hydroxylated (101) face of α-cristobalite SiO₂ with 4.9 OH nm⁻² present as single silanols, band of the symmetric C-H stretch of CH3 bonded to Al (4 modes per cell) at the reacting site after the step O-SiMe3* + Al2Me6 → O-Al2Me5* + SiMe4 (earlier: SiMe3(NMe2) binds at O-H and loses NMe2 as HNMe2), simulation cell of 1.6 nm²
functional: rev-vdW-DF2
remark: not checked against measurements; the product may have lower forms
infrared intensity (per cell, field normal to the surface): 3.9 km/mol

pristine Si(100) in the p(2×2) asymmetric-dimer structure, band of the N-C stretch of CH3 bonded to N (mixed with the N-C stretch of CH2 bonded to C and N; rock of CH3 bonded to N; the higher in wavenumber of 2 such; one mode per cell) at the reacting site after the step Hf(NEtMe)4 → Hf(NEtMe)3* + NEtMe*, simulation cell of 1.2 nm²
functional: DFT-PBEsol
remark: not checked against measurements; the product may have lower forms; rough, from few k-points
infrared intensity (per cell, summed over both in-plane directions): 40 km/mol

a-InGaZnO₄ (6.9 OH/nm²), band of the bend of OH bonded to Al, Ga and In (the lower in wavenumber of 2 such; one mode per cell) at the reacting site after the step O-H* + O-AlMe2* → (O)2AlMe* + CH4 (earlier: AlMe3 monomer binds at O-H and loses Me as CH4), simulation cell of 1.2 nm²
functional: rev-vdW-DF2
remark: not checked against measurements; one small patch, and a learned potential made the glass; the product may have lower forms
infrared intensity (per cell, field normal to the surface): 1.9 km/mol